DFT results

| Formula | Case | Functional | Remark | ν̃_harm of the band's lowest-wavenumber component [cm⁻¹] | Maximum harmonic wavenumber among the band's modes [cm⁻¹] | Harmonic infrared absorption frequency for surface-normal polarisation [cm⁻¹] | Harmonic vibrational wavenumber for polarisation in the surface plane [cm⁻¹] |
|---|---|---|---|---|---|---|---|
| H–Si(100)(2×1) with one Si–H bond per dimer atom | band of the Si-H stretch of SiH bonded to three Si (5 modes per cell) at the reacting site before the step Si-H* + MoCl5 → Si-MoCl4* + HCl, 1.2 nm² cell | r2SCAN+rVV10 | - | 2152 | 2162 | 2161 | 2153 |
| β-Si3N4(0001) with 6.0 NH2 and 6.0 NH per nm² | band of the antisymmetric deformation of CH3 bonded to N (mixed with the antisymmetric deformation of CH3 bonded to C; scissor of CH2 bonded to C and N; 6 modes per cell) at the reacting site after the step N-H* + Hf(NEtMe)4 → N-Hf(NEtMe)3* + HNEtMe, 1.5 nm² cell | r2SCAN+rVV10 | such values missed their lab check in r2SCAN+rVV10; the product may have lower forms | 1454 | 1507 | 1486 | 1475 |
| OH-terminated amorphous SiO₂ (4.1 OH nm⁻²) | band of the antisymmetric deformation of SiH3 bonded to O (2 modes per cell) at the reacting site before the step O-H* + O-SiH3* → (O)2SiH2* + H2 (earlier: SiH3(NiPr2) binds at O-H and loses NiPr2 as HNiPr2), 1.5 nm² cell | r2SCAN+rVV10 | such values missed their lab check in r2SCAN+rVV10; one small patch, and a learned potential made the glass | 952 | 972 | 953 | 962 |